Simulation summary

At the PBEsol level, monoclinic In2AlBSb4 (Cm) shows a density of states within about 0.2 eV of the Fermi level of 0.079 states/eV per atom, a shear modulus (Hill average) of 26.24 GPa, a Young's modulus (Hill average) of 67.46 GPa, a Poisson's ratio (Hill average) of 0.285, a Vickers hardness (empirical estimate) of 3.963 GPa and a longitudinal speed of sound in a polycrystal of 3.993 km/s.

At the r²SCAN level, a neutral missing Cu atom (v_Cu) in cubic Sc2PdCu (Fm-3m) (32-atom simulation cell) shows a mean outward shift of the defect site's first shell of neighbours of -0.022 Å and a largest shift of a host atom of 0.033 Å.

At the HSE06 level, Sn at the Si position (Sn_Si) in hexagonal BeHfSi (P63/mmc) (1 of 24 replaced) shows a calculated gap between filled and empty levels of 0.000 eV.

According to PBEsol+DMFT, tavorite-type HFeSO5 (remark: not the ground state) has a largest lasting moment of a d shell in the paramagnet of 4.720 μB and a largest instantaneous moment of a d shell of 4.746 μB.